Calculated properties

a freestanding Al2O3 thin film with (-201) surfaces and 6 cation layers derived from the bulk θ structure (C2/m) (4 H2O adsorbed per side per 41 Å², (2×1) surface unit cell, indices of the 11.8 × 2.9 × 5.6 Å bulk cell) was studied in r2SCAN+rVV10 (remark: not checked against measurements), where its excess energy over the bulk corundum-type α phase (space group R-3c) and isolated H2O at 0 K equals -97.1 meV per cation and its energy of the parent polymorph referenced to bulk α (corundum, R-3c) equals 76.9 meV per cation.